Simulation summary

Q: What does PBEsol give for Y- and H-doped o-HfO$_2$ (Pca2₁), Y on 3.12% of cation sites and H on 1.56% of anion sites (stress-free, one Hf$_{31}$YO$_{63}$H SQS, monodomain, 1 = long axis, 3 = polarization direction with fluorite as the nonpolar reference) (remark: not checked against measurements)?
A: The elastic constant C$_{44}$ is 89 GPa, the elastic constant C$_{55}$ is 89 GPa and the elastic constant C$_{66}$ is 129 GPa.

Task: estimate the PBEsol result for Ru at the Σ9 (114)[1-10] symmetric tilt grain boundary in bcc W (one solute atom per 0.85 nm²) (remark: only its sign in r2SCAN was checked against measurements).
Answer: ΔW$_{sep}$ per solute atom (Rice-Wang), solute at the most stable site of either fracture surface, negative for embrittlement -0.17 eV

Q: What does r²SCAN+rVV10//rev-vdW-DF2 give for the reaction CH3OH* → CH3* + OH* on Mo(321) precovered with 7.2 Cl per nm² (1.11 nm² cell) (remark: the same calculation in rev-vdW-DF2 missed its lab check on clean surfaces' barriers; any barrier to entering the layer is left out)?
A: The apparent activation barrier, referenced to the gas-phase reactant is -0.20 eV.

Task: estimate the r2SCAN result for a Ga atom (neighbours O at 1.84, 1.88 and 1.90 Å; H at 1.54 Å; nearest metal In at 3.02 Å; 1.54 Å from the defect) at an O vacancy with one H 3.7 Å away (charge -1; as H on metal; the missing O was bonded to 1 In and 2 Ga; the metals nearest to the vacant site are In at 1.5 Å, In at 2.0 Å, In at 2.4 Å, In at 3.3 Å and Ga at 3.3 Å) in amorphous indium-gallium oxide (1:1 In:Ga) (remark: not checked against measurements; a learned potential made the glass; it may ionize in a larger cell; metals trap two of the electrons, and in HSE06 such forms are almost never as stable as charge +1; without the cell's charged background, about 0.2 eV higher per unit of positive charge; with the core hole its sign may differ).
Answer: Ga 1s BE shift (initial state only) vs. mean Ga BE of the defect-free film -0.09 eV and ΔE$_B$(Ga 1s, initial state) with respect to the same site in the defect-free cell 0.03 eV